gas-phase DEA reaction BH(PH3) + e⁻ → B(PH3) + H⁻ / B2GP-PLYP-D3(BJ)//ωB97X-D3(BJ) (remark: not checked against measurements; a ground state's spin is unsure) / thermochemical threshold energy at 0 K 3.41 eV
the gas-phase dissociative ionization e⁻ + MoS2 → MoS + S⁺ + 2 e⁻ / CCSD(T)//ωB97X-D3(BJ) (remark: not checked against measurements; some of this molecule's thresholds have a large triples correction) / thermochemical threshold energy at 0 K 14.97 eV
gas-phase ion-pair formation e⁻ + ZnEt(iBu) → ZnEt⁻ + iBu⁺ (rearranged) + e⁻ / PBE0-D3(BJ)//ωB97X-D3(BJ) (remark: not checked against measurements) / thermochemical threshold energy at 0 K 8.52 eV
gas-phase dissociative ionization e⁻ + ReO(NMe2) → Re(NMe2)⁺ + O + 2 e⁻ / ωB97M-V//ωB97X-D3(BJ) (remark: not checked against measurements; a ground state's spin is unsure) / thermochemical threshold energy at 0 K 13.70 eV
electron-impact fragmentation of W(CO)4(NH3) gas into the anion W(CO)3(NH3)⁻ and the cation CO⁺ / r²SCAN-D4//ωB97X-D3(BJ) (remark: not checked against measurements) / thermochemical threshold energy at 0 K 14.78 eV
the gas-phase dissociative ionization e⁻ + nBu → C2H5 + C2H4⁺ + 2 e⁻, parent molecule: butyl radical / CCSD(T)//ωB97X-D3(BJ) (remark: not checked against measurements) / thermochemical threshold energy at 0 K 11.38 eV
gas-phase ion-pair formation e⁻ + GeHEt → GeEt⁺ + H⁻ + e⁻ / PBE0-D3(BJ)//ωB97X-D3(BJ) (remark: not checked against measurements) / thermochemical threshold energy at 0 K 9.03 eV
the gas-phase dissociative ionization e⁻ + BMe(OiPr) → BMe⁺ + OiPr + 2 e⁻ / r²SCAN-D4//ωB97X-D3(BJ) (remark: not checked against measurements) / thermochemical threshold energy at 0 K 13.32 eV
N2⁺ + Au + 2e⁻ fragmentation channel of gas-phase Au(N2) under electron ionization / r²SCAN-D4//ωB97X-D3(BJ) (remark: not checked against measurements) / thermochemical threshold energy at 0 K 15.60 eV
gas-phase dissociative ionization e⁻ + Ni(EtCp)H → NiH⁺ + EtCp + 2 e⁻ / PBE0-D3(BJ)//ωB97X-D3(BJ) (remark: not checked against measurements) / thermochemical threshold energy at 0 K 11.26 eV
the gas-phase dissociative ionization e⁻ + Te(NH2) → Te + NH2⁺ + 2 e⁻ / B2GP-PLYP-D3(BJ)//ωB97X-D3(BJ) (remark: not checked against measurements) / thermochemical threshold energy at 0 K 13.27 eV
the gas-phase dissociative electron attachment e⁻ + SCl2 → SCl + Cl⁻ / ωB97M-V//ωB97X-D3(BJ) (remark: not checked against measurements) / thermochemical threshold energy at 0 K -0.96 eV
gas-phase ion-pair formation e⁻ + Cu(acac)(NCMe) → Cu(acac)⁻ + MeCN⁺ + e⁻, NCMe: acetonitrile, acac: acetylacetonato / B2GP-PLYP-D3(BJ)//ωB97X-D3(BJ) (remark: not checked against measurements) / thermochemical threshold energy at 0 K 13.05 eV
the gas-phase dissociative electron attachment e⁻ + InMe2(OiPr) → InMe(OiPr)⁻ + CH3 / CCSD(T)//ωB97X-D3(BJ) (remark: not checked against measurements) / thermochemical threshold energy at 0 K 0.81 eV
the gas-phase dissociative ionization e⁻ + AlF2(NH2) → AlF(NH2) + F⁺ + 2 e⁻ / r²SCAN-D4//ωB97X-D3(BJ) (remark: not checked against measurements) / thermochemical threshold energy at 0 K 24.15 eV
gas-phase DEA reaction CCl3O + e⁻ → CCl3 + O⁻, parent molecule: trichloromethoxy radical / CCSD(T)//ωB97X-D3(BJ) (remark: not checked against measurements) / thermochemical threshold energy at 0 K 2.19 eV
the gas-phase ion-pair formation e⁻ + RuBr(CO)4 → RuBr(CO)3⁻ + CO⁺ + e⁻ / ωB97M-V//ωB97X-D3(BJ) (remark: not checked against measurements) / thermochemical threshold energy at 0 K 12.54 eV
electron-induced loss of a singly charged hydrogen cation from gas-phase HNiPr2 leaving neutral (CH3)2CHNHC(CH3)2 and 2 free electrons, parent molecule: diisopropylamine / r²SCAN-D4//ωB97X-D3(BJ) / thermochemical threshold energy at 0 K 17.14 eV
gas-phase DEA reaction WFCl + e⁻ → WCl + F⁻ / CCSD(T)//ωB97X-D3(BJ) (remark: not checked against measurements; includes a large, rough spin-orbit shift; a ground state's spin is unsure) / thermochemical threshold energy at 0 K 2.68 eV
gas-phase dissociative electron attachment e⁻ + CaMe → Ca + CH3⁻ / CCSD(T)//ωB97X-D3(BJ) (remark: not checked against measurements) / thermochemical threshold energy at 0 K 1.34 eV
the gas-phase dissociative electron attachment e⁻ + GeH2Me → GeH2⁻ + CH3 / B2GP-PLYP-D3(BJ)//ωB97X-D3(BJ) (remark: not checked against measurements) / thermochemical threshold energy at 0 K 1.13 eV
the gas-phase dissociative electron attachment e⁻ + SbEtCl2 → SbEtCl + Cl⁻ / PBE0-D3(BJ)//ωB97X-D3(BJ) (remark: not checked against measurements) / thermochemical threshold energy at 0 K -0.05 eV
gas-phase ion-pair formation e⁻ + Bi(NMe2) → Bi⁺ + NMe2⁻ + e⁻ / r²SCAN-D4//ωB97X-D3(BJ) (remark: not checked against measurements; a ground state's spin is unsure; an atom's spin-orbit lowering may be too small) / thermochemical threshold energy at 0 K 8.52 eV
gas-phase dissociative ionization e⁻ + c-C4F7 → C4F6⁺ (SMILES FC1(F)[C]C(F)(F)C1(F)F) (rearranged) + F + 2 e⁻, parent molecule: heptafluorocyclobutyl radical / r²SCAN-D4//ωB97X-D3(BJ) (remark: not checked against measurements) / thermochemical threshold energy at 0 K 11.86 eV